Simulation summary

formula	method	remark	harmonic-oscillator adsorption free energy at 10 Pa, 200 °C [eV]	harmonic-oscillator adsorption free energy at 10 Pa, 300 °C [eV]	harmonic-oscillator adsorption free energy at 10 Pa, 400 °C [eV]
CH3NCH2 adsorbed on Al-terminated NiAl(100)	rev-vdW-DF2	this method missed its lab check on binding energies	-1.33	-1.05	-0.77